{"formula": "SnO2 (P42/mnm) doped on the Sn site at an atomic ratio W/(W+Sn) of 6.25% (1.7×10²¹ cm⁻³)", "case": "neutral dopants in a periodic supercell, undoped r2SCAN lattice parameters, without SOC", "xc": "LAK on r2SCAN geometries", "remark": "not checked against measurements; dopant states pin the Fermi level, so the carrier count is an estimate", "calculated mean energy of the majority-spin in-gap impurity band above the valence band maximum [eV]": 1.97, "calculated in-gap impurity band minimum above the VBM (majority spin) [eV]": 1.86, "calculated majority-spin in-gap impurity band maximum above the valence band edge [eV]": 2.03, "occupied fraction of the impurity-derived majority-spin gap states [%]": 100, "proportion of the impurity-induced majority-spin gap states residing on tungsten [%]": 73, "contribution of the atoms neighboring W to the majority-spin in-gap impurity band [%]": 8}
{"formula": "amorphous InGaZnO4", "case": "O atom (bonded to 2 In and 1 Ga; to 3 In and 1 Ga without the defect; 3.71 Å from the defect) at interstitial H (charge -1; as a hydroxyl; nearest metals In at 2.5 Å, In at 2.5 Å, In at 2.6 Å, Zn at 2.9 Å and Ga at 3.1 Å)", "xc": "LAK on r2SCAN geometries", "remark": "such values missed their lab check; a learned potential made the glass; metals trap two of the electrons, and in HSE06 such forms are almost never as stable as charge +1; includes a lasting rearrangement of the glass", "¹⁷O C_Q [MHz]": 4.59}
{"formula": "5-layer stack of MoS2 in AbA BcB CbC BcB AbA stacking", "case": "atomic planes listed from the bottom, A/B/C for anions and a/b/c for cations", "xc": "DFT (LDA)", "remark": "not checked against measurements", "ΔV (electrostatic potential averaged over atomic sites, layer 2 − layer 1, counted from the bottom) [mV]": -68.5, "ΔV (electrostatic potential averaged over atomic sites, layer 3 − layer 2, counted from the bottom) [mV]": -2.5, "ΔV (electrostatic potential averaged over atomic sites, layer 4 − layer 3, counted from the bottom) [mV]": 2.5, "ΔV (electrostatic potential averaged over atomic sites, layer 5 − layer 4, counted from the bottom) [mV]": 68.5}
{"formula": "Sc(C2H4)Br2* fragmentation step giving ScBr2* + C2H4* on an Al3Sc(111) slab with an Al/Sc mixed termination", "xc": "harmonic transition-state theory on RPBE//rev-vdW-DF2", "200 °C forward rate constant, log10(k/s⁻¹)": 11.0, "300 °C forward rate constant, log10(k/s⁻¹)": 11.6, "400 °C forward rate constant, log10(k/s⁻¹)": 12.1, "lg(k_rev/s⁻¹) at 300 °C, site-normalised, unit coverages": 11.9}
{"formula": "amorphous SiO2 with 4.1 OH/nm²", "case": "reaction O-H* + O-SiPh(OMe)2* → (O)2SiPh(OMe)* + MeOH (later ligand exchange; following O-H* + SiPh(OMe)3 → O-SiPh(OMe)2* + MeOH; the grafted Si is bonded to one O of the surface), 1.45 nm² supercell", "xc": "RPBE//r2SCAN+rVV10", "remark": "r2SCAN+rVV10 missed its lab check on barriers; a lower path may exist; may be largely strain; one patch of a glass that a learned potential made", "reaction barrier [eV]": 1.81, "barrier for the back reaction of the adsorbed products [eV]": 0.99}
{"formula": "Cl atom adsorbed on H-terminated Ru(0001) (one H per fcc hollow)", "case": "adsorbate density 0.99 nm^-2", "xc": "r2SCAN+rVV10", "energy cost of deforming the surface to its adsorbed geometry [eV]": 1.04, "interaction term of the adsorption energy, with adsorbate and surface in their deformed geometries [eV]": -3.51, "nonlocal correlation contribution to the adsorption energy (dispersion) [eV]": -0.21, "ΔE_ZPE on adsorption [eV]": 0.03, "maximum harmonic frequency of the adsorbate [cm^-1]": 244}
{"formula": "HfO2", "sg": "Pca21", "case": "Hf vacancy (VHf), charge -1, spin 1/2, about C1 symmetry, nucleus: Hf with 7 O at 2.02 to 2.40 Å, 2.4 Å from the atom with the most spin", "xc": "DFT-HSE06", "remark": "the state is in doubt; the electron may be partly the host's own", "atomic spin population (Voronoi partitioning) [electrons]": 0.000, "d-orbital spin population in the atom's PAW sphere [electrons]": -0.001}
{"formula": "2×1-reconstructed Si(001), otherwise H-terminated", "case": "reaction Si2H5* → SiH* + SiH4(g) (elimination from an adsorbed fragment; the group's SiH3 leaves with one of its own H atoms) at the two atoms of one dimer (Si-Si2H5 and Si-H), 2.36 nm² supercell", "xc": "HSE06-D3(BJ)//r2SCAN+rVV10", "remark": "not checked against measurements", "reaction energy to the separated products [eV]": 2.08, "reaction energy to the adsorbed products, before desorption [eV]": 1.74, "desorption energy of the gas-phase product [eV]": 0.34}
{"formula": "wurtzite AlN (0001) slab model (space group P63mc, 4 cation layers, no substrate)", "case": "2×2 cell, with 1 × (N³⁻ added on the positive face and N³⁻ taken off on the negative face) per 33 Å² cell", "xc": "PBEsol on r2SCAN+rVV10 geometries", "remark": "not checked against measurements; unsure, as the film's gap is nearly or fully closed in r2SCAN+rVV10; rough, as the bare film leaves this phase", "energy of the modified slab minus that of the bare slab, per pair of charges added to the faces [eV]": 3.972}
{"formula": "cerium-doped ZrO2, monoclinic P21/c polymorph, 12.5% cation-site doping", "case": "zero pressure, one Zr28Ce4O64 SQS", "xc": "DFT (LDA)", "remark": "not checked against measurements", "calculated band gap (counting any defect levels) [eV]": 2.20}
{"formula": "Al3Zr", "sg": "Pm-3m", "case": "randomly distributed Zr_Al substitutional defects, c = 5.8/100 per lattice site, or 8% relative to Al sites only, static ions, directional average", "xc": "r2SCAN + Kubo-Greenwood on PBEsol geometries", "remark": "not checked against measurements", "residual resistivity ρ0 [μΩ·cm]": 101, "specific residual resistivity of the defects ρ0/c [μΩ cm per % of sites]": 18}
{"formula": "hydroxylated bixbyite Y2O3(111) substrate with 3.1 × 10¹⁴ bridging OH groups/cm²", "case": "surface O atom (bonded to 3 Y, and to Hf of the adsorbate; 0.5 Å below the adsorbate-free surface's top heavy atom) beside the adsorbed product of the step O-H* + HfCl4 → O-HfCl3* + HCl, 0.52 nm⁻² coverage", "xc": "HSE06 ΔSCF on r2SCAN+rVV10 geometries", "remark": "its lab check passed, but had no case like this; the product may have lower forms", "O 1s core-electron binding energy (CEBE) from the adsorbate-free substrate's vacuum level on a scale anchored to one measured line [eV]": 534.05, "O 1s BE shift from the substrate signal [eV]": 1.25}